{"compound": "clean TiN(100) slab", "system": "surface Ti atom (bonded to 5 N, and to O of the adsorbate; 0.2 Å above the adsorbate-free surface's top heavy atom; one of 2 alike) beside reacted H2O2 (split into 2 × OH (on Ti)), θ = 0.86 nm⁻²", "method": "RPBE ΔSCF on r2SCAN+rVV10 geometries", "remark": "its lab check passed, but had no case like this; other products may be lower", "ΔE_B(Ti 2p3/2) relative to the substrate line [eV]": 0.74}
{"compound": "pristine (001) facet of C54-type TiSi₂", "system": "surface Ti atom (bonded to H and 8 Si; level with the adsorbate-free surface's top heavy atom) beside intact adsorbed SiH2Cl2, θ = 0.64 nm⁻²", "method": "PBEsol ΔSCF on r2SCAN+rVV10 geometries", "remark": "its lab check passed, but had no case like this; the thin slab distorts; the surface is metastable, as it has a lower form; at best metastable, as a reacted form is lower", "ΔE_B(Ti 2p3/2) relative to the substrate line [eV]": 0.51}